Calculated properties

Task: estimate the RPBE ΔSCF on r2SCAN+rVV10 geometries result for a surface Ru atom (bonded to O and 9 Ru, and to Cl of the adsorbate; 1.1 Å below the adsorbate-free surface's top heavy atom; one of 2 alike) beside intact adsorbed BCl3 on Ru(0001)-p(2×2)-O (θ = 1/4, hcp sites) (surface concentration Γ = 0.99 nm⁻²) (remark: its lab check passed, but had no case like this; at best metastable, as a reacted form is lower).
Answer: Ru 3d5/2 core-electron binding energy (CEBE) from EF on a scale anchored to one measured line 280.10 eV and ruthenium 3d5/2 core-electron binding energy shift (ΔCEBE) from the same level in the substrate 0.11 eV